We ran DFT-r2SCAN on CrB-type YCo and found that its ρλ product along the least favorable axis is 82.1 ×10⁻¹⁶ Ω m².

We ran DFT-r2SCAN on NbPd$_{15}$Zn$_{4}$ (space group P4/mmm) and found that its volume is 15 Å³/atom.

We ran DFT-r2SCAN on V$_{5}$W$_{2}$Mo (space group I4/mmm) and found that its normalized volume derivative of the magnetic moment, (V/M)(dM/dV) is 24.6 and its bulk modulus is 215 GPa.

When Y$_{6}$ZnTe$_{2}$ (space group Pnma) is calculated with r²SCAN+rVV10, the N(E$_{F}$) is 0.57 per eV per atom.

When K$_{3}$NiPd$_{3}$O$_{8}$ (space group C2/m) is calculated with r²SCAN+U, the largest on-site spin moment (sphere-integrated) is 1.68 Bohr magnetons.

When Ca$_{3}$Cr$_{2}$O$_{8}$ (space group C2) is calculated with r²SCAN+U, the volume is 12 Å³/atom.

When orthorhombic LaTaO$_{4}$ is calculated with DFT-r2SCAN, the size of the Ta NMR quadrupolar coupling C$_{Q}$ is 737 MHz and the frequency of the uppermost Ta NQR line is 157 MHz.

When VTcSe4 (space group Cm) is calculated with r²SCAN+rVV10, the ρλ product along the least favorable axis is 211 ×10⁻¹⁶ Ω m².

We ran r²SCAN+U shifted to the HSE06 gap on MnSn$_{2}$SbO$_{8}$ (space group Cmmm) and found that its calculated blueshift of the absorption onset from the bandgap is 1.44 eV, its energy at which direct absorption first reaches 10 per micrometre is 4.27 eV, its direct absorption coefficient at 589 nm is 0.00 per μm and its ideal solar cell efficiency for a 0.5 μm thick absorber with direct absorption only is 2.0 %.

When Ta$_{14}$WSn (space group Cmmm) is calculated with DFT-r2SCAN, the EFG V$_{zz}$ (W) is 25.2 ×10²¹ V/m², the asymmetry parameter of the electric field gradient at W is 0.19, the EFG V$_{zz}$ (Sn) is 4.56 ×10²¹ V/m² and the asymmetry parameter of the electric field gradient at Sn is 0.96.

We ran DFT-r2SCAN on Ba$_{2}$MgAl$_{3}$Ge$_{4}$ (space group P-4m2) and found that its incompressibility is 55 GPa.

We ran r²SCAN+U on VO2 (space group Pca21) and found that its saturation magnetization is 0.40 T.

When Ca$_{2}$PdScO$_{6}$ (space group P2$_{1}$/c) is calculated with DFT-r2SCAN, the mean atoms-in-molecules (AIM) charge on Ca is 1.60 e, the mean atoms-in-molecules (AIM) charge on Pd is 1.64 e, the mean atoms-in-molecules (AIM) charge on Sc is 2.07 e and the mean atoms-in-molecules (AIM) charge on O is -1.15 e.

We ran DFT-r2SCAN on Zr$_{3}$NiIr$_{2}$Al$_{3}$ (space group P-62m) and found that its incompressibility is 167 GPa.

When YMgPtAg (space group F-43m) is calculated with DFT-r2SCAN, the real relative permittivity (n² − k²) at 633 nm is -7.9 and the Im(ε) at 633 nm is 6.3.

When Ba$_{3}$(CO$_{3}$)Cl$_{4}$ (space group Pnma) is calculated with DFT-r2SCAN, the EFG V$_{zz}$ (C) is 3.05 ×10²¹ V/m² and the asymmetry parameter of the electric field gradient at C is 0.04.

We ran DFT-r2SCAN on PdAgAl2 (space group P4/mmm) and found that its unscreened free-electron (Drude) plasma energy is 7.46 eV, its energy of the lowest plasmon mode is 16.28 eV, its plasmonic figure of merit −ε′/ε″ at 633 nm is 0.03, its total solar absorptance of an opaque surface is 34 %, its visible light transmittance of a 10 nm film is 23 % and its spectral extent of optical hyperbolicity is 0.00 eV.

When ErNi2B2C (space group No. 139) is calculated with DFT-r2SCAN, the dip position in the reflection spectrum is 500 nm and the R at the reflectance dip is 47 %.

When Y6Ge2SbTe3 (space group C2/m) is calculated with r²SCAN+rVV10, the N(E$_{F}$) is 0.20 per eV per atom.

When CaTi$_{4}$Rh$_{5}$ (space group P4/mmm) is calculated with DFT-r2SCAN, the reflectivity for light of wavelength 450 nm is 51 %, the reflectivity for light of wavelength 550 nm is 44 %, the reflectivity for light of wavelength 633 nm is 43 % and the reflectivity for light of wavelength 650 nm is 44 %.

When Dy2(CO3)3 (space group I213) is calculated with DFT-r2SCAN, the formation enthalpy is -2.5 eV/atom.

When Ag$_{2}$Zn$_{2}$F$_{7}$ (space group Fd-3m) is calculated with DFT-r2SCAN, the reflectivity for light of wavelength 450 nm is 3 %, the reflectivity for light of wavelength 550 nm is 7 %, the reflectivity for light of wavelength 633 nm is 5 % and the reflectivity for light of wavelength 650 nm is 5 %.

We ran DFT-r2SCAN on CaRh$_{2}$P$_{2}$ (space group P3$_{2}$21) and found that its incompressibility is 131 GPa.

We ran DFT-r2SCAN on TaMnFe (space group Imma) and found that its Bader volume averaged over Ta sites is 15.4 Å³, its Bader volume averaged over Mn sites is 12.4 Å³ and its Bader volume averaged over Fe sites is 12.9 Å³.